[PET-MAD-S 1.6+D3(BJ) (machine-learned potential)] Ag2CaH2Cl2 in P4/mmm (remark: without LO-TO splitting): highest zone-center phonon frequency = 1730 cm-1
[DFT-PBE] Cd4SbB3O10 in Cm: shortest distance from O to its first shell of neighbours = 1.380 Å, longest distance from O to its first shell of neighbours = 1.996 Å